Computed values

Q: What does r²SCAN+rVV10 give for Ba7Br2Cl12 in P-6?
A: The stiffness coefficient c11 is 55.8 GPa, the stiffness coefficient c12 is 31.2 GPa, the stiffness coefficient c13 is 24.1 GPa, the stiffness coefficient c33 is 47.7 GPa and the stiffness coefficient c44 is 13.3 GPa.

Q: What does r²SCAN+U give for Cu3TiO4 in C2/m?
A: The stiffness coefficient c46 is -7.4 GPa.

Task: estimate the r²SCAN+rVV10 result for CsNiUTe3 in Cmcm.
Answer: 5p orbital population per Cs atom (occupied states) 6.0, normalized first moment of the occupied Cs 5p projected density of states about EF -9.03 eV, 3d orbital population per Ni atom (occupied states) 8.8, normalized first moment of the occupied Ni 3d projected density of states about EF -1.61 eV, 6d orbital population per U atom (occupied states) 2.6 and 5f orbital population per U atom (occupied states) 3.0

Task: estimate the r2SCAN result for SrPu4O12 in C2/m.
Answer: calculated minimum direct band gap 0.42 eV and bandgap calculated with spin–orbit coupling (SOC) 0.41 eV

Task: estimate the r2SCAN result for YSiBO5 in P31.
Answer: shear modulus G 84.8 GPa, modulus of elasticity 218 GPa, Poisson's ratio σ 0.29, crystallographic density Dx 4.12 g/cm^3, K 170 GPa and universal anisotropy index A^U 0.01

Task: estimate the r2SCAN result for La2Cu2Al in C2/c.
Answer: mean atomic volume 22.6 Å3/atom

Q: What does r2SCAN give for NaLi2PaS4 in P2/m?
A: The DOS effective mass md* of the conduction band is 13 m₀, the conduction band effective density of states Nc at 300 K is 1.1e+21 per cm³, the spacing of the two lowest CBs is 0.10 eV, the hole effective mass mp* is 1.4 m₀, the hole density-of-states effective mass is 4.2 m₀ and the valence band effective density of states Nv at 300 K is 2.2e+20 per cm³.

Q: What does r2SCAN give for Ti2VFe3 in P4/mmm?
A: The unscreened intraband plasma energy is 5.11 eV, the lowest principal unscreened plasma frequency is 5.06 eV, the lowest bulk plasmon energy is 15.59 eV, the absorptance averaged over the solar spectrum in the opaque limit is 43 %, the daylight transmittance of a 10 nm film is 25 % and the bandwidth of hyperbolic dispersion is 0.00 eV.